{"compound": "As1 Be2 Na2 Sb1", "space_group": "P6̄m2", "system": "1/1 SL", "method": "r2SCAN", "one-third of the trace of the high-frequency dielectric tensor": 7.892, "isotropically averaged refractive index n(λ → ∞)": 2.809}
{"compound": "Li3H3ICl2Br3", "space_group": "Cm", "method": "PBEsol", "one-third of the trace of the high-frequency dielectric tensor": 3.016, "isotropically averaged refractive index n(λ → ∞)": 1.737}
{"compound": "Bi4 O7", "space_group": "P1̄", "system": "(100) in-plane biaxial strain of -1.5%", "method": "r²SCAN+D4", "one-third of the trace of the high-frequency dielectric tensor": 6.177, "isotropically averaged refractive index n(λ → ∞)": 2.485}
{"compound": "BaSr3H4N4", "space_group": "Imm2", "method": "r2SCAN", "one-third of the trace of the high-frequency dielectric tensor": 4.091, "isotropically averaged refractive index n(λ → ∞)": 2.023}
{"compound": "Ca1 F4 Ge1", "space_group": "Amm2", "method": "EV93", "one-third of the trace of the high-frequency dielectric tensor": 2.758, "isotropically averaged refractive index n(λ → ∞)": 1.661}
{"compound": "dilead trioxide", "space_group": "P2₁/c", "system": "under uniaxial strain of +1% in the [100] direction", "method": "PBEsol", "remark": "doubtful", "one-third of the trace of the high-frequency dielectric tensor": 7.592, "isotropically averaged refractive index n(λ → ∞)": 2.755}
{"compound": "Cd1 Mg2 Te3", "space_group": "Cc", "method": "PBEsol", "one-third of the trace of the high-frequency dielectric tensor": 6.430, "isotropically averaged refractive index n(λ → ∞)": 2.536}
{"compound": "Be1 Cd3 S2 Se2", "space_group": "R3m", "system": "at the lattice parameters of BeZn₃S₂Se₂", "method": "SG4", "one-third of the trace of the high-frequency dielectric tensor": 6.726, "isotropically averaged refractive index n(λ → ∞)": 2.593}
{"compound": "Ra3Sr3SO5", "space_group": "Cm", "method": "r2SCAN", "one-third of the trace of the high-frequency dielectric tensor": 3.954, "isotropically averaged refractive index n(λ → ∞)": 1.988}
{"compound": "Ba1 Ca1 Hf2 O6", "space_group": "Imm2", "method": "r²SCAN+D3(BJ)-ATM", "one-third of the trace of the high-frequency dielectric tensor": 4.221, "isotropically averaged refractive index n(λ → ∞)": 2.055}
{"compound": "Ag1 Al3 As2 Se2", "space_group": "P4̄m2", "method": "PBEsol", "remark": "doubtful", "one-third of the trace of the high-frequency dielectric tensor": 8.385, "isotropically averaged refractive index n(λ → ∞)": 2.896}
{"compound": "BaO4I2", "space_group": "Ccce", "method": "r2SCAN", "one-third of the trace of the high-frequency dielectric tensor": 3.926, "isotropically averaged refractive index n(λ → ∞)": 1.981}